Computed values

Compound, Space group, System, Functional, Remark, Result, experiment
CH6BF4N3, R3m, -, DFT (LDA), doubtful, reciprocal of the direction-averaged inverse hole effective mass 4.044 m₀, -
ordered Hg0.5Zn0.5O, R-3m, -, DFT (PBEsol), -, computed min. direct gap 0.699 eV, -
SrPtGa2Sn, I4mm, at 10 GPa, MS2, -, electronic DOS in a window of about ±0.2 eV centered on the Fermi energy 0.354 states/eV per atom, -
O8TiVW2, Cmmm, -, DFT (PBEsol), not the ground state; doubtful, volume per atom 10.6 Å³ per atom, -
CuZnSi2O6, P3m1, -, DFT (r2SCAN), -, volume per atom 9.5 Å³ per atom, -
Cd2Se4SnZn, P1, -, LC-ωPBE, -, computed bandgap energy 5.57 eV, -
Fe5Si, P4/mmm, -, LDA (VWN), -, net spin moment 1.75 Bohr magnetons per atom, -
AsFeHf, P-62m, -, DFT (PBEsol), not the ground state, formation energy from the elements -0.75 eV per atom, -
Ba2CaB2O6, R-3m, -, GW (G0W0 from PBE), -, computed min. direct gap 6.221 eV, -
TiNbMoCu, Pmmm, +1.5% biaxial strain in the (001) plane, DFT (r2SCAN), -, d_max from Ti to its first coordination shell 3.282 Å; strain component in the direction normal to (001) -1.384 %, -
Au2Ag3, P2/m, -, DFT (r2SCAN), -, formation energy from the elements -0.06 eV per atom, -
GaIn2PtZr4, I4mm, -, HSE03, -, electronic DOS in a window of about ±0.4 eV centered on the Fermi energy 0.590 states/eV per atom, -
Pt5Sn2, P4/mmm, under uniaxial strain of +2% in the [110] direction, PET-OMat-S (machine-learned potential), -, E(ε) − E(0) 3.550 meV per atom; uniaxial stress (tension positive) 2.955 GPa, -
AgGa4Ni, P4/mmm, -, DFT (r2SCAN), -, volume per atom 16.8 Å³ per atom, -
N2NbO4Sr2Ta, P4bm, -, hybrid DFT (HSE06), -, volume per atom 13.3 Å³ per atom, -
AlPt7, Fm-3m, pressure: 6 GPa, WC, doubtful, electronic DOS in a window of about ±0.2 eV centered on the Fermi energy 1.054 states/eV per atom, -
CaO6SeTi, P-31c, -, vdW-DF, doubtful: it includes the strain energy of another functional's geometry, energy relative to the P312 ordering -3.593 meV per atom, -
Co4Ga5Rh, P4/mmm, -, SevenNet-l3i5 (machine-learned potential), without LO-TO splitting, highest-frequency Γ mode without LO–TO splitting 231 cm-1, -
Ni5Pr, P6/mmm, "(0001) biaxial strain, ε = +1.6%", PBEsol+SOC, -, maximum absolute site-resolved orbital moment m_orb 1.220 Bohr magnetons, -
MgNOSc, Pbcm, -, DFT (r2SCAN), -, isotropic shear modulus μ (Hill approximation) 70.92 GPa; isotropic Young's modulus in the Voigt–Reuss–Hill (VRH) scheme 184.0 GPa; ν_VRH 0.297; longitudinal wave velocity of the polycrystalline aggregate 8.577 km s⁻¹; polycrystalline shear wave velocity 4.607 km s⁻¹, -
GeLaPd2Sb, P4/nmm, -, SCAN, -, electronic DOS in a window of about ±0.2 eV centered on the Fermi energy 0.401 states/eV per atom, -
LaCoPdSb2, P4/nmm, -, DFT (r2SCAN), -, electronic DOS in a window of about ±0.2 eV centered on the Fermi energy 0.407 states/eV per atom, -
Ba2F6Fe, I4/mmm, -, DFT (PBEsol), -, electronic DOS in a window of about ±0.2 eV centered on the Fermi energy 0.507 states/eV per atom; spin polarization around the Fermi energy -100 %; maximum atom-resolved spin moment 3.626 Bohr magnetons, "ordered moment 3.46 μB (for Fe, 4.2 K)"
Ba2AuS2Br, R-3m, -, DFT (r2SCAN), -, calculated density 4.497 g/cc; mean nearest-neighbor separation 2.748 Å; a-axis lattice constant 5.061 Å; cell parameter along the c axis 30.75 Å; average distance from the S site to its first coordination shell 2.287 Å, -
Al3Lu9O2, P-3m1, -, PET-OMat-S (machine-learned potential), -, isotropic shear modulus μ (Hill approximation) 45.72 GPa; isotropic Young's modulus in the Voigt–Reuss–Hill (VRH) scheme 113.6 GPa; stiffness matrix element C11 138.7 GPa; stiffness matrix element C12 43.70 GPa; stiffness matrix element C13 39.27 GPa; stiffness matrix element C33 141.1 GPa, -
Al4Cu5Ru, P3m1, -, hybrid DFT (HSE06), -, electronic DOS in a window of about ±0.2 eV centered on the Fermi energy 0.296 states/eV per atom; spin polarization around the Fermi energy -12.89 %; maximum atom-resolved spin moment 1.313 Bohr magnetons, -
AlCu3Ni, I4mm, -, DFT (PBEsol), -, formation energy from the elements -0.10 eV per atom, -
Na2LaScTe4, P2/m, -, mBEEF, -, formation energy from the elements -1.45 eV per atom, -
Cs2WOBr5, I4mm, -, DFT (PBEsol), "doubtful: a missing or small moment may come from starting with too little spin, or none", formation energy from the elements -1.47 eV per atom, -
CaFS, C2/m, -, hybrid DFT (HSE06), -, average distance from the S site to its first coordination shell 2.064 Å, -
WCrPd4, P4/mmm, -, SCAN, not the ground state; doubtful, electronic DOS in a window of about ±0.2 eV centered on the Fermi energy 0.905 states/eV per atom, -
PPdRu, F-43m, -, DFT (r2SCAN), -, formation energy from the elements -0.53 eV per atom, -